Simulation summary

When Al on In's site in bixbyite In2O3 (Ia-3) (S6-symmetric In site, neutral) is calculated with PBEsol (partly with r²SCAN force constants) + T-matrix (remark: not checked against measurements), the first (lowest) phonon-scattering resonance frequency, from phase shifts, whether sharp or broad is 4.6 THz.